DFT results

1. In2Al3As5 in C2: PET-MAD-S 1.6 (machine-learned potential) atomic volume 24.9 Å3/atom
2. tetragonal Ba₃ZrHf₂O₉ (barium zirconium hafnium oxide) in P4/mmm, under uniaxial strain of +3% in the [001] direction: DFT-LDA average Poisson strain -0.549 %
3. orthorhombic Zr₃TiO₈ (zirconium titanium oxide) in C222, (100) in-plane biaxial strain of -2.25%: r²SCANh calculated band gap E_g 4.18 eV
4. hexagonal HfTaN₂ (hafnium tantalum nitride) in P6̄m2: r2SCAN meta-GGA min. optical phonon freq. at Γ (imag. as negative) 110.8 cm^-1
5. monoclinic Sn₂Sb₂O₇ in P2₁/c: DFT (PBEsol) crystallographic density D_x 4.711 g cm⁻³, average nearest-neighbor distance 1.955 angstrom, unit cell dimension a 5.537 angstrom, lattice parameter b 9.824 angstrom, c lattice constant 8.645 angstrom, conventional-cell β 117.3 deg
6. tetragonal La₂MnHfO₆ (lanthanum manganese hafnium oxide) in P4/mmm, under 3 GPa: DFT (PBEsol) unit cell dimension a 3.979 angstrom, c lattice constant 7.844 angstrom, crystallographic density D_x 8.121 g cm⁻³, average nearest-neighbor distance 2.088 angstrom, shortest Hf–neighbor distance in the first coordination shell 1.989 angstrom, longest center-to-vertex distance in the Hf coordination polyhedron 2.029 angstrom
7. orthorhombic MnHfO₂Br₂ in Pmm2, uniaxial strain ∥ [010]: +3.6%, transverse dimensions constant: rev-vdW-DF2 (remark: doubtful) m_e* 3.45 m₀
8. cubic NaMnH₃ (sodium manganese hydride) in Pm3̄m: DFT (PBEsol) (remark: not the ground state) Voigt–Reuss–Hill shear modulus 34.74 GPa, isotropic Young's modulus in the Voigt–Reuss–Hill (VRH) scheme 84.83 GPa, maximum zone-centre vibrational frequency of the computational cell 1484 cm^-1, maximum local spin moment 3.767 Bohr magnetons, ν (Hill average) 0.221, polycrystalline P-wave velocity 6.029 km s⁻¹
9. SnPtSe4 in P-3m1: DFT (PBEsol) (remark: doubtful: it includes the strain energy of another functional's geometry) enthalpy of formation -0.34 eV/atom
10. trigonal WSeTe in P3̄m1, (0001) in-plane biaxial strain of -1%: r²SCAN+D3(BJ) calculated band gap E_g 0.81 eV
11. rhombohedral Zn₂STe in R3m: MACE-MPA-0 (machine-learned potential) K_0 49 GPa
12. tetragonal Pd₂Pt₃ intermetallic in I4/mmm: SevenNet-0 (machine-learned potential) K_0 204 GPa
13. monoclinic Ti₂InCN₂ in Cm, uniaxial strain ∥ [100]: +2%, transverse dimensions constant: DFT (PBE) calculated band gap E_g 0.00 eV
14. rhombohedral ScZnAlO₄ (scandium zinc aluminum oxide) in R3m, (0001) in-plane biaxial strain of +2%: DFT (PBEsol) calculated band gap E_g 3.16 eV
15. trigonal W₂Sn₂S₅Te₃ in P3m1, (0001) in-plane biaxial strain of +0.5%: r²SCAN+D3(BJ) relative change in the (0001) interplanar spacing -0.213 %
16. trigonal Mo₃RuNi₂Si₃ (molybdenum ruthenium nickel silicide) in P3m1, (0001) plane strained biaxially by +1%, remaining dimensions unchanged: DFT (PBE) mean density of states in a window of roughly ±0.2 eV centred on E_F 0.300 states/eV per atom, strain energy per atom 3.790 meV/atom, average in-plane stress (tensile positive) 4.196 GPa